- Mg2CdO3 [No. 164]: r2SCAN κ_lat along the a axis at 300 K from the phonon Boltzmann equation in r2SCAN 11.66 W m⁻¹ K⁻¹, κ_L along b at 300 K (r2SCAN, phonon BTE) 11.66 W m⁻¹ K⁻¹, r2SCAN BTE lattice thermal conductivity along c at 300 K 7.99 W m⁻¹ K⁻¹, MFP below which phonons contribute 50% of κ_lat at 300 K (r²SCAN, BTE) 14.9 nm, r2SCAN-BTE orientationally averaged lattice thermal conductivity at 300 K in the isotopically pure limit 10.79 W m⁻¹ K⁻¹, τ_4ph⁻¹/τ_tot⁻¹ for heat-carrying modes (r2SCAN-BTE, T = 300 K) 7.1 %
- MgZn4Se5 [No. 156]: AMSET without the carriers' screening of phonons (r²SCAN's bands fitted to HSE06's, with spin-orbit coupling) AMSET-calculated electron mobility μ_e at 900 K 68 cm²/(V s), maximum n-type power factor at 900 K (AMSET) 3.9 μW/(cm K²), AMSET thermopower at n = 10¹⁹ cm⁻³ and T = 900 K -202 uV/K, maximum figure of merit zT under electron doping at 900 K using an assumed lattice thermal conductivity 0.27, AMSET-calculated n-type mobility at 900 K along the axis with the second-highest mobility 74 cm²/(V s), electron POP scattering rate at 900 K (undoped crystal) 132.5 per ps
- Fe6Ni5Rh [No. 65]: Meep, on r²SCAN dense-line contrast of the mask 94.2 %, mask-induced best-focus difference between two pitches 12.5 nm
- Zn3Ta2O8 [C2/c]: G0W0 from r²SCAN calculated difference between the direct and fundamental G0W0 band gaps without excitonic effects 0.05 eV
- Ba3Lu4O9 [No. 146]: Boltzmann equation in the hybrid HSE06 coherence fraction κ_C/κ_L at 300 K (HSE06, BTE) 34.65 %, ratio of largest to smallest principal lattice thermal conductivity at 300 K from the phonon Boltzmann equation at the HSE06 level 1.16, min. principal κ_L (300 K, BTE, HSE06) 1.41 W m⁻¹ K⁻¹, average phonon linewidth as a percentage of frequency at 300 K from a BTE calculation at the HSE06 level 6.86 %, average lattice thermal conductivity at 300 K (HSE06) 1.49 W m⁻¹ K⁻¹
- AgCr3O8 [No. 12]: r²SCAN+U D_calc 4.07 g/cm³, formation energy with respect to competing phases -15 meV/atom
- Fe5Ga2Si [No. 12], (100) face: r2SCAN surface formation energy 1.6 J/m²
- WSeS [No. 164]: r²SCAN+rVV10 largest principal value of the r2SCAN BTE lattice thermal conductivity tensor at 300 K 80.74 W m⁻¹ K⁻¹